Crystal & System & Theory & Remark & ΔE$_B$(O 1s) with respect to the pristine-film O average [eV] \\
\hline
a-InGaZnO$_4$ at a low density of 5.53 g/cm³ & O atom (neighbours Ga at 1.82 Å (which has 5 O), Ga at 1.88 Å (5 O), Zn at 1.92 Å (4 O); 3.46 Å from the defect) at interstitial H (charge -1; as H on metal; nearest metals In at 1.9 Å, In at 2.3 Å, Ga at 3.2 Å, In at 3.2 Å and In at 3.3 Å) & r2SCAN ΔSCF & not checked against measurements; a learned potential made the glass; usually not the lowest form at this charge; without the cell's charged background, about 0.2 eV higher per unit of positive charge & 0.02 \\